| Crystal | Space group | Case | Functional | Remark | Result |
|---|---|---|---|---|---|
| ordered Ge₀.₃₇₅Si₀.₆₂₅ | #38 | -2% biaxial strain in the (100) plane | DFT-PBEsol | - | lowest optical phonon at the zone centre (negative if imaginary) 67.72 cm⁻¹ |
| Ni₃Zn₂Al | #123 | - | PW91 | - | density of states within about 0.2 eV of the Fermi level 0.482 states/eV per atom |
| Ba2InSbO6 | P4/mmm | - | hybrid DFT (HSE06) | doubtful: the step to a band edge, which was taken from another method's bands, may not hold here | calculated smallest direct gap 2.477 eV |
| Be₂Zn₂STe₃ | #8 | +1% biaxial strain in the (001) plane | DFT-PBEsol | - | lattice constant a 13.24 Å; lattice constant b 4.053 Å; lattice constant c 6.929 Å; density 5.112 g/cm³; mean distance to the nearest neighbour 2.339 Å; shortest distance from Be to its first shell of neighbours 2.117 Å |